First-principles data

| Compound | Symmetry | Method | Distance from ruthenium to the closest atom in its first coordination shell [Å] | Longest Ru–neighbour distance in the first coordination sphere [Å] |
|---|---|---|---|---|
| Ru4CoIr7 | C2 | r2SCAN | 2.650 | 2.756 |